First-principles data

bare (110) face of molybdenum, reaction MoF6 → MoF4* + F* + F* at a full inhibitor layer of (dimethylamino)trimethylsilane (bound by SiMe3(NMe2) → SiC5H14N* + ½ H2; 2.0 per nm²), in-plane cell area 1.54 nm²
functional: r2SCAN+rVV10
remark: other bonds change too; the inhibitors move aside, over an unknown barrier
d(Mo–F)_TS, shortest of 3 reacting pairs: 2.15 angstrom
rTS(Mo–F), longest of 3 reacting contacts: 2.57 angstrom
transition-state Mo–Mo distance between the reacting atoms: 2.80 angstrom